{"compound": "Rh₇Sc₄Ge₆", "space_group": "Im3̄m, cubic", "method": "DFT (r2SCAN)", "total magnetic moment per atom [μB per atom]": 0.0}
{"compound": "SrAlSiH", "space_group": "P-3m1", "method": "r²SCAN+D3", "total magnetic moment per atom [μB per atom]": 0.0}
{"compound": "LiGeBr3", "space_group": "Pna21", "method": "DFT (r2SCAN)", "total magnetic moment per atom [μB per atom]": 0.0}
{"compound": "KAlAs2O7", "space_group": "P-1", "method": "r²SCAN+rVV10", "total magnetic moment per atom [μB per atom]": 0.0}
{"compound": "Ni₂SrSi₂", "space_group": "I4/mmm, tetragonal", "method": "DFT (r2SCAN)", "total magnetic moment per atom [μB per atom]": 0.0}
{"compound": "Nb₅PbSe₈", "space_group": "C2/m, monoclinic", "method": "DFT (r2SCAN)", "remark": "the magnetic order is undecided", "total magnetic moment per atom [μB per atom]": 0.0}
{"compound": "IrLiSb", "space_group": "P4/nmm, tetragonal", "method": "DFT (r2SCAN)", "total magnetic moment per atom [μB per atom]": 0.0}
{"compound": "ZrBO₃F", "space_group": "Pmma, orthorhombic", "method": "hybrid DFT (HSE06)", "total magnetic moment per atom [μB per atom]": 0.0}
{"compound": "Si₃B₄O₁₂", "space_group": "I4̄3d, cubic", "method": "r²SCAN+rVV10", "total magnetic moment per atom [μB per atom]": 0.0}
{"compound": "HgBiAgS₃", "space_group": "Cc, monoclinic", "method": "r²SCAN+rVV10", "total magnetic moment per atom [μB per atom]": 0.0}
{"compound": "CeRuN2H", "space_group": "P4/mmm", "method": "DFT (r2SCAN)", "remark": "the magnetic order is undecided", "total magnetic moment per atom [μB per atom]": 0.2}
{"compound": "LuRb₂CsF₆", "space_group": "P4₂/n, tetragonal", "method": "DFT (r2SCAN)", "total magnetic moment per atom [μB per atom]": 0.0}
{"compound": "GeS₂ (germanium(IV) sulfide)", "space_group": "Cmc2₁, orthorhombic", "method": "DFT (r2SCAN)", "total magnetic moment per atom [μB per atom]": 0.0}
{"compound": "ZrS₃C₂N₂", "space_group": "P1, triclinic", "method": "r²SCAN+rVV10", "total magnetic moment per atom [μB per atom]": 0.0}
{"compound": "AuBiAs6P8", "space_group": "Pnma", "method": "DFT (r2SCAN)", "total magnetic moment per atom [μB per atom]": 0.0}
{"compound": "Ga₃Si₂P₃", "space_group": "R3m, rhombohedral", "method": "DFT (r2SCAN)", "total magnetic moment per atom [μB per atom]": 0.0}
{"compound": "CsAg2Sb2", "space_group": "I4/mmm", "method": "DFT (r2SCAN)", "total magnetic moment per atom [μB per atom]": 0.0}
{"compound": "ZnRh₂Ta", "space_group": "Fm3̄m, cubic", "method": "DFT (r2SCAN)", "total magnetic moment per atom [μB per atom]": 0.0}
{"compound": "α-PbO2-type iridium dioxide", "method": "DFT (r2SCAN)", "total magnetic moment per atom [μB per atom]": 0.0}
{"compound": "InPdMg", "space_group": "F4̄3m, cubic", "method": "DFT (r2SCAN)", "total magnetic moment per atom [μB per atom]": 0.0}
{"compound": "Zr₄HI₅", "space_group": "C2/m, monoclinic", "method": "optB86b-vdW", "total magnetic moment per atom [μB per atom]": 0.0}
{"compound": "Nb₄RbO₅F", "space_group": "P4/mmm, tetragonal", "method": "DFT (r2SCAN)", "total magnetic moment per atom [μB per atom]": 0.0}
{"compound": "BeTcZrLu", "space_group": "P4mm, tetragonal", "method": "DFT (r2SCAN)", "total magnetic moment per atom [μB per atom]": 0.0}
{"compound": "ZrSeS₂", "space_group": "Pm, monoclinic", "method": "HSE06+D3", "total magnetic moment per atom [μB per atom]": 0.0}
{"compound": "WHfLi₂O₆", "space_group": "R3, rhombohedral", "method": "DFT (r2SCAN)", "total magnetic moment per atom [μB per atom]": 0.0}
{"compound": "BaSeS", "space_group": "C2, monoclinic", "method": "r²SCAN+rVV10", "total magnetic moment per atom [μB per atom]": 0.0}
{"compound": "Na₅KTe₃", "space_group": "I4̄m2, tetragonal", "method": "r²SCAN+rVV10", "total magnetic moment per atom [μB per atom]": 0.0}
{"compound": "AlMgKF₆", "space_group": "Imma, orthorhombic", "method": "r²SCAN+rVV10", "total magnetic moment per atom [μB per atom]": 0.0}
{"compound": "Ni₂TbSi₆", "space_group": "Cmcm, orthorhombic", "method": "DFT (r2SCAN)", "remark": "4f moments left out", "total magnetic moment per atom [μB per atom]": 0.0}
{"compound": "CaPI", "space_group": "P2₁/m, monoclinic", "method": "rev-vdW-DF2", "total magnetic moment per atom [μB per atom]": 0.0}
{"compound": "NiCs₂Se₄", "space_group": "C2/m, monoclinic", "method": "r²SCAN+rVV10", "total magnetic moment per atom [μB per atom]": 0.0}
{"compound": "NaTlI₂O₆", "space_group": "R3, rhombohedral", "method": "DFT (r2SCAN)", "total magnetic moment per atom [μB per atom]": 0.0}